Calculated properties

Calculations on LuCu2In in Fm-3m (on the lattice of LuAu2In) with PBE yield a mean distance to the nearest neighbour of 3.002 Å and a mean distance from the Cu site to its 8 nearest neighbours of 3.002 Å.
With PBE+D3(BJ), we obtain for GaSbBr in P3̄m1 (cell parameters taken from GaSbI) a mean distance to the nearest neighbour of 2.876 Å and a mean distance from the Br site to its 3 nearest neighbours of 3.085 Å.
With PBE, we obtain for Ge₃Si₃N₈ in Cc (+2% equibiaxial strain in (100), other strain components zero) a mean distance to the nearest neighbour of 1.785 Å, a shortest distance from N to its first shell of neighbours of 1.745 Å and a longest distance from N to its first shell of neighbours of 1.910 Å.
Calculations on Li₈WO₆ in R3̄ (+3% equibiaxial strain in (0001), other strain components zero) with PBEsol yield a mean distance to the nearest neighbour of 1.969 Å, a shortest distance from Li to its first shell of neighbours of 1.927 Å and a longest distance from Li to its first shell of neighbours of 2.589 Å.
Calculations on WTa5Cr2N8 in Cm (on the lattice of WMo5Cr2N8) with PBEsol yield a mean distance to the nearest neighbour of 2.098 Å and a mean distance from the Ta site to its 6 nearest neighbours of 2.141 Å.
With PBEsol, we obtain for Sc₄RuZnGa₂ in R3̄m (-2.25% [0001] uniaxial strain, lateral dimensions fixed) a mean distance to the nearest neighbour of 2.735 Å, a shortest distance from Sc to its first shell of neighbours of 2.697 Å and a longest distance from Sc to its first shell of neighbours of 3.228 Å.
With PBEsol, we obtain for Ti₂Pd₃ in Cmcm ([010]–[001] shear strain: +1.2%) a mean distance to the nearest neighbour of 2.611 Å, a shortest distance from Ti to its first shell of neighbours of 2.590 Å and a longest distance from Ti to its first shell of neighbours of 3.122 Å.
With PBEsol, we obtain for GaAl₂As₃ in Imm2 (+3% equibiaxial strain in (001), other strain components zero) a mean distance to the nearest neighbour of 2.510 Å, a shortest distance from As to its first shell of neighbours of 2.509 Å and a longest distance from As to its first shell of neighbours of 2.517 Å.